DFT results

When fcc Cu(111) grown on orthorhombic Cd$_{2}$GeAs$_{4}$(100), fit 4 is calculated with r2SCAN+rVV10, the shortest distance across is 2.31 Å and the interface dipole is 0.196 eV. When Tl$_{3}$Zr/amorphous Al$_{2}$O$_{3}$ is calculated with r2SCAN meta-GGA (remark: a learned potential made the glass), the work function of the parted electrode is 3.54 eV and the unrelaxed work of separation is 0.479 J/m². We ran r2SCAN+rVV10 with HSE06 band edges on tetragonal BaSrTi$_{2}$O$_{6}$(100) [perovskite (110)]/tetragonal CuInS$_{2}$(110) and found that its valence offset (film less substrate) is -2.49 eV and its conduction offset (film less substrate) is -0.369 eV. When Au$_{3}$Mg/amorphous SiO$_{2}$ is calculated with r2SCAN meta-GGA (remark: a learned potential made the glass), the effective work function is 3.97 eV, the work function of the parted electrode is 3.88 eV and the unrelaxed work of separation is 0.896 J/m². We ran r2SCAN+rVV10 on monoclinic La$_{2}$SiO$_{5}$(100) grown on tetragonal CaMoO$_{4}$(112) and found that its work of separation is 1.15 J/m², its shortest distance across is 2.46 Å and its interface dipole is -1.96 eV. When hexagonal WS$_{2}$(0001) grown on tetragonal SrS$_{2}$(112) is calculated with r2SCAN+rVV10, the work of separation is 0.396 J/m², the shortest distance across is 2.99 Å and the interface dipole is 0.411 eV. We ran r2SCAN meta-GGA on Fe5Ni6Ge (space group Immm) and found that its density is 8.59 g/cm³, its energy above competing phases is 21 meV/atom, its cohesive energy is 4.71 eV/atom and its states at Fermi level is 0.52 per eV per atom. We ran r2SCAN+rVV10 on rhombohedral ZnGeO$_{3}$(0001) grown on hexagonal WSe$_{2}$(0001) and found that its work of separation is 0.468 J/m², its shortest distance across is 2.86 Å and its interface dipole is 0.442 eV. We ran r2SCAN+rVV10 on Fm-3m CaS(100) on F-43m TiCoSb(110), fit 3 and found that its work of separation is 0.791 J/m², its shortest distance across is 2.37 Å and its interface dipole is -1.32 eV. We ran r2SCAN+rVV10 with HSE06 band edges on cubic La$_{2}$O$_{3}$(110)/orthorhombic Sb$_{2}$Se$_{3}$(100) and found that its valence offset (film less substrate) is -1.60 eV and its conduction offset (film less substrate) is 1.97 eV. We ran r2SCAN+rVV10 on P-3m1 MgI2(0001) on Fm-3m SrF2(111) and found that its work of separation is 0.236 J/m², its shortest distance across is 3.67 Å and its interface dipole is -0.137 eV. When the GaAs–Al$_{0.875}$Ga$_{0.125}$As$_{0.3125}$P$_{0.6875}$ heterointerface on GaAs(001) is calculated with HSE06 + spin-orbit coupling, the electron barrier from the first layer into the second is -0.155 eV, the hole barrier from the first layer into the second is 0.721 eV, the computed first layer's gap is 1.30 eV and the computed second layer's gap is 1.87 eV. When Fm-3m Pd(100) on P-6m2 GaSe(0001) is calculated with r2SCAN+rVV10 with HSE06 band edges (remark: this method failed a lab check: a barrier's change between two metals on one substrate), the electron barrier is 0.909 eV and the hole barrier is 0.872 eV. When Pm-3n V3Sn(100) on Fm-3m RbI(100) is calculated with r2SCAN+rVV10, the shortest distance across is 2.82 Å and the interface dipole is 1.22 eV. We ran r2SCAN+rVV10 on cubic Mg$_{2}$Ge(111) grown on orthorhombic Sb$_{2}$S$_{3}$(100) and found that its work of separation is 0.498 J/m², its shortest distance across is 2.47 Å and its interface dipole is -0.914 eV. We ran r2SCAN+rVV10 on R-3 MnTiO3(0001) on R-3 MgTiO3(0001) and found that its work of separation is 2.57 J/m², its shortest distance across is 2.15 Å and its interface dipole is -0.0296 eV. We ran r2SCAN+rVV10 on D8m W$_{5}$Si$_{3}$(110) grown on mullite-type Bi$_{2}$Al$_{4}$O$_{9}$(010) (remark: this method failed a lab check: work of separation) and found that its work of separation is 1.52 J/m². When orthorhombic Si$_{2}$N$_{2}$O(010)/cubic BaSnO$_{3}$(100) is calculated with r2SCAN+rVV10 with HSE06 band edges, the valence offset (film less substrate) is 0.822 eV and the conduction offset (film less substrate) is 4.89 eV. When Pm-3m TiRe(110) on Fd-3m La2Hf2O7(110) is calculated with r2SCAN+rVV10 (remark: this method failed a lab check: work of separation), the work of separation is 1.30 J/m². We ran r2SCAN+rVV10 with HSE06 band edges on fcc Cu(111) deposited on monoclinic BiSe$_{2}$(100) (remark: this method failed a lab check: a barrier's change between two metals on one substrate) and found that its hole barrier is 0.556 eV. We ran r2SCAN+rVV10 on P-6m2 NbN(10-10) on Fm-3m Cs2ZrCl6(100) (remark: this method failed a lab check: work of separation) and found that its work of separation is 0.184 J/m². When the interface between Mo(110) and Mo$_{2}$N(101) is calculated with r2SCAN+rVV10, the work of separation is 4.67 J/m², the work of adhesion (at most twice the metal's surface energy) is 4.67 J/m², the contact angle is 67.3 degrees and the spacing is 1.44 Å. We ran r2SCAN+rVV10 with HSE06 band edges on Cu3Au-type VIr$_{3}$(100) deposited on normal spinel MgIn$_{2}$S$_{4}$(100) (remark: this method failed a lab check: a barrier's change between two metals on one substrate) and found that its electron barrier is 0.396 eV and its hole barrier is 2.33 eV. We ran r2SCAN+rVV10 with HSE06 band edges on cubic MnS(100)/tetragonal TeO$_{2}$(100) and found that its valence offset (film less substrate) is 1.90 eV and its conduction offset (film less substrate) is 0.592 eV.